Computed values

Crystal & Symmetry & Case & Functional & Result \\
\hline
monoclinic hafnium dioxide & - & Nb-for-Hf substitution complexed with F in an interstitial position, charge -2, spin 1, about C1 symmetry, nucleus: O with 2 Hf at 2.00 to 2.01 Å and 1 Nb at 2.09 Å, 2.09 Å from the atom with the most spin & DD-PBE0 on HSE06 geometries & isotropic ¹⁷O hyperfine constant A$_{iso}$ 3.23 MHz; anisotropic ¹⁷O hyperfine coupling constant b (A∥ = a + 2b) 1.37 MHz; net unpaired spin inside the atomic Voronoi polyhedron 0.066 electrons \\
m-zirconium oxide & - & Au-for-Zr substitution, charge +2, spin 1/2, about C1 symmetry, nucleus: O with 1 Au at 2.01 Å and 2 Zr at 2.18 to 2.26 Å, 2.64 Å from the atom with the most spin & PBEsol on HSE06 geometries & isotropic ¹⁷O hyperfine constant A$_{iso}$ -5.11 MHz; anisotropic ¹⁷O hyperfine coupling constant b (A∥ = a + 2b) -10.3 MHz; ¹⁷O quadrupolar coupling constant C$_{Q}$ -9.96 MHz; net unpaired spin inside the atomic Voronoi polyhedron 0.067 electrons \\
alpha-aluminium oxide & - & Ca-for-Al substitution complexed with a Zn-for-Al substitution, charge -1, spin 1/2, about C1 symmetry, nucleus: O with 4 Al at 1.85 to 1.98 Å, 2.58 Å from the atom with the most spin & DD-PBE0 on HSE06 geometries & isotropic ¹⁷O hyperfine constant A$_{iso}$ -4.17 MHz; anisotropic ¹⁷O hyperfine coupling constant b (A∥ = a + 2b) -4.30 MHz; ¹⁷O quadrupolar coupling constant C$_{Q}$ 2.29 MHz; net unpaired spin inside the atomic Voronoi polyhedron 0.022 electrons \\
ordered Hf$_{0.5}$Zr$_{0.5}$O$_{2}$ & Pc, no. 7 & Sr-for-Hf substitution complexed with a Ta-for-Hf substitution, polar orthorhombic phase, Hf and Zr in alternate (001) planes, charge -2, spin 1/2, about C1 symmetry, nucleus: O with 2 Zr at 2.09 to 2.12 Å, 1 Ta at 2.14 Å and 1 Sr at 2.33 Å, 2.14 Å from the atom with the most spin & HSE06 & isotropic ¹⁷O hyperfine constant A$_{iso}$ 1.63 MHz; anisotropic ¹⁷O hyperfine coupling constant b (A∥ = a + 2b) -3.62 MHz; ¹⁷O quadrupolar coupling constant C$_{Q}$ 2.30 MHz; asymmetry of the EFG tensor 0.12; net unpaired spin inside the atomic Voronoi polyhedron 0.038 electrons; site-projected net spin of p character (PAW sphere) 0.007 electrons \\
cubic yttrium(III) oxide & Ia$\bar{3}$, no. 206 & Ca-for-Y substitution complexed with a Ge-for-Y substitution, charge +2, spin 1, on the Y site with 6 O at a mean 2.28 Å and the Y site with 6 O at a mean 2.28 Å, about C1 symmetry, nucleus: O with 4 Y at 2.21 to 2.37 Å, 6.49 Å from the atom with the most spin & DD-PBE0 on HSE06 geometries & isotropic ¹⁷O hyperfine constant A$_{iso}$ -8.15 MHz; anisotropic ¹⁷O hyperfine coupling constant b (A∥ = a + 2b) -7.02 MHz; ¹⁷O quadrupolar coupling constant C$_{Q}$ -1.21 MHz; net unpaired spin inside the atomic Voronoi polyhedron 0.080 electrons \\
bixbyite indium sesquioxide & Ia$\bar{3}$, no. 206 & Ir-for-In substitution, charge +2, spin 1, on the In site with 6 O at a mean 2.18 Å, about Ci symmetry, nucleus: O with 1 Ir at 2.01 Å and 3 In at 2.23 to 2.28 Å, 2.01 Å from the atom with the most spin, mean of 2 alike & DD-PBE0 on HSE06 geometries & isotropic ¹⁷O hyperfine constant A$_{iso}$ -1.18 MHz; anisotropic ¹⁷O hyperfine coupling constant b (A∥ = a + 2b) -3.55 MHz; ¹⁷O quadrupolar coupling constant C$_{Q}$ -5.17 MHz; net unpaired spin inside the atomic Voronoi polyhedron 0.034 electrons \\
rutile (titanium(IV) oxide) & - & Re-for-Ti substitution, charge 0, spin 3/2, about D2h symmetry, nucleus: O with 2 Ti at 1.95 Å and 1 Re at 2.00 Å, 2.0 Å from the atom with the most spin, mean of 4 alike & PBEsol on HSE06 geometries & isotropic ¹⁷O hyperfine constant A$_{iso}$ 0.98 MHz; anisotropic ¹⁷O hyperfine coupling constant b (A∥ = a + 2b) 2.15 MHz; net unpaired spin inside the atomic Voronoi polyhedron 0.100 electrons \\
monoclinic gallia & - & Al-for-Ga substitution complexed with a Be-for-Ga substitution, charge 0, spin 1/2, on the Ga site with 4 O at a mean 1.84 Å and the Ga site with 6 O at a mean 2.00 Å, about C1 symmetry, nucleus: O with 1 Be at 2.01 Å and 2 Ga at 2.08 Å, with the most spin & DD-PBE0 on HSE06 geometries & isotropic ¹⁷O hyperfine constant A$_{iso}$ -52.6 MHz; anisotropic ¹⁷O hyperfine coupling constant b (A∥ = a + 2b) -134 MHz; ¹⁷O quadrupolar coupling constant C$_{Q}$ -14.4 MHz; net unpaired spin inside the atomic Voronoi polyhedron 0.925 electrons \\